Calculated properties

According to r2SCAN meta-GGA, RuTiSi [I4mm, #107] has an enthalpy of formation of -0.65 eV atom⁻¹.